First-principles data

diamond cubic Si (Fd-3m), In on Si's site next to interstitial Fe, charge 0, spin 3/2, about C2v symmetry, nucleus: Si with 4 Si at 2.35 to 2.36 Å, 4.57 Å from the atom with the most spin, mean of 2 alike
functional: HSE06 hybrid DFT
remark: the isotropic part lacks core polarization
²⁹Si Fermi contact term: -3.16 MHz
anisotropic part b of the silicon-29 hyperfine interaction (where A∥ = a + 2b): -0.33 MHz

w-GaN:In with In at 33.3% of cation sites, cell relaxed to zero stress, single Ga32In16N48 SQS, all units switched together via the layered hexagonal phase
functional: r²SCAN+rVV10
saddle-point volume per cation site: 24.70 Å³
transition-state c/a ratio: 1.404
calculated band gap (at the transition state): 1.16 eV

amorphous In-Ga-Zn oxide (In:Ga:Zn = 3:2:1), In atom (bonded to 5 O; 3.58 Å from the defect) at an O vacancy holding two H (charge 0; as two H on metals; the missing O was bonded to 2 In, 1 Ga and 1 Zn; nearest metals Zn at 1.9 Å, Ga at 2.1 Å, In at 2.5 Å, In at 3.1 Å and In at 3.6 Å)
functional: r2SCAN meta-GGA
remark: such values missed their lab check, which had only other elements; a learned potential made the glass
nuclear quadrupole interaction constant C_Q(¹¹⁵In): 190 MHz
quadrupole asymmetry parameter η: 0.68

Sn atom dissolved interstitially in amorphous AlN, charge state q = +2, electron chemical potential at midgap, average over the cells' most stable sites
functional: HSE06 on r²SCAN geometries
remark: not checked against measurements; a learned potential made the glass; the glass settled further in some cells
solution energy with a gas-phase Sn atom as reference: -0.56 eV